Simulation summary

[r²SCAN+rVV10] forsterite (Mg2SiO4) in Pnma, (100) surface: ionization energy = 5.8 eV
[DD-RSH-CAM with spin-orbit coupling] CsGaTe2 in C2/c: theoretical Eg^dir − Eg (DD-RSH-CAM) = 0.37 eV
[HSE06] orthorhombic HOF in P212121, orthorhombic: theoretical band gap = 5.8 eV
[r²SCAN] K3BaNb4O12 in Im-3m: magnetic moment = 0.0 μB/atom
[r²SCAN] triclinic SnK4O4 in P-1, triclinic, (011) surface: γ_surf = 0.4 J m⁻²
[r²SCAN+rVV10] AgGe2P3 in Cmc21, (001) surface (remark: may be polar): γ_surf = 0.7 J m⁻²
[HSE06] Be2Ga4Sn2SiO14 in P31: density = 5.93 g/cm3, decomposition energy ΔEd (compound minus competing phases) = 36 meV per atom
[r²SCAN+rVV10] monoclinic NdAsSe in P21/m, monoclinic: density = 6.79 g/cm3, decomposition energy ΔEd (compound minus competing phases) = -84 meV per atom
[r²SCAN] Y2Si3O3N4 melilite, (001) surface: γ_surf = 1.9 J m⁻²
[r²SCAN] monoclinic NbTi4N4 in Cm, monoclinic: bulk modulus B = 251 GPa
[r²SCAN+rVV10] La3AlO in Pm-3m: density = 6.04 g/cm3, decomposition energy ΔEd (compound minus competing phases) = -34 meV per atom, cohesive energy (E_coh) = 5.34 eV/atom, electronic DOS g(EF) = 0.48 per eV per atom
[G₀W₀@r²SCAN] triclinic TiZrIn4Se10 in P1, triclinic: onset energy of fast electron-initiated impact ionization (G0W0) = 4.2 eV, fast impact ionisation onset E_onset for holes (G₀W₀) = 2.8 eV, hot-electron lifetime 15 eV above the conduction band edge (G0W0) = 0.54 fs, theoretical Eg (G0W0, as used in the ionization rates) = 1.22 eV
[r²SCAN] hexagonal BeY2Si3 in P6/mmm, hexagonal, spin-orbit: if heavy: r2SCAN resistivity of a square wire of width 8 nm at 300 K, including any spin-orbit correction = 42.5 μΩ-cm
[HSE06] orthorhombic HfMgO2F2 in Cmmm, orthorhombic: theoretical band gap = 6.7 eV
[r²SCAN] orthorhombic La4O4S3 in Amm2, orthorhombic: elastic shear modulus = 38 GPa, tensile modulus = 99 GPa
[r²SCAN+rVV10] rhombohedral MgB2N2 in R-3m, rhombohedral: V/N = 7 A^3/atom